Calculated properties

formula & space group & theory & result \\
\hline
trigonal SnGeSi₁₀ & P3m1 & DFT (PBEsol) & G_VRH 49.48 GPa; Young's modulus E in the Hill approximation 124.1 GPa; elastic constant C11 153.0 GPa; elastic constant C12 55.86 GPa; elastic constant C13 41.50 GPa; elastic constant C33 174.2 GPa \\
BaZnIn6 & P4/mmm & PET-MAD-S 1.6 (machine-learned potential) & G_VRH 20.76 GPa; Young's modulus E in the Hill approximation 53.68 GPa; elastic constant C11 60.18 GPa; elastic constant C12 33.39 GPa; elastic constant C13 28.19 GPa; elastic constant C33 92.77 GPa \\
Na2SiMoN4 & I-4 & PET-OMat-S (machine-learned potential) & G_VRH 49.49 GPa; Young's modulus E in the Hill approximation 123.4 GPa; elastic constant C11 149.5 GPa; elastic constant C12 30.49 GPa; elastic constant C13 62.44 GPa; elastic constant C33 120.7 GPa \\
tetragonal CoRh₆Pd & P4/mmm & PET-OMat-S (machine-learned potential) & G_VRH 111.3 GPa; Young's modulus E in the Hill approximation 284.7 GPa; maximum zone-centre phonon frequency ω_max of the modelled cell 223.0 1/cm; Hill-averaged Poisson ratio 0.279; vL (polycrystal) 5.563 km s⁻¹; transverse elastic wave velocity in the polycrystal 3.083 km s⁻¹ \\